First-principles data

* a single C adatom on W(211): transition-state theory on RPBE with PBEsol's prefactor (remark: the same calculation in r2SCAN+rVV10 missed its lab check on barriers) jump rate per path in the next-easiest direction after the easiest at 25 °C 0.0013 s⁻¹, jump rate per path in the next-easiest direction after the easiest at 100 °C 2.0 s⁻¹, jump rate per path in the next-easiest direction after the easiest at 250 °C 8200 s⁻¹, jump rate per path in the next-easiest direction after the easiest at 400 °C 820000 s⁻¹